Computed values

crystal; system; method; remark; ¹¹⁵In C_Q [MHz]; asymmetry parameter η of the electric field gradient tensor
a-InGaZnO4 (cooling rate 3 K/ps); "In atom (bonded to 5 O and 1 H; to 5 O without the defect; 1.86 Å from the defect) at interstitial H (charge -1; as H on metal; nearest metals Zn at 1.8 Å, In at 1.9 Å, Zn at 2.5 Å, In at 3.4 Å and Zn at 3.5 Å)"; r2SCAN; "such values missed their lab check, which had only other elements; a learned potential made the glass; usually not the lowest form at this charge; includes a lasting rearrangement of the glass; the sign means little, as η is near 1"; -139; 0.90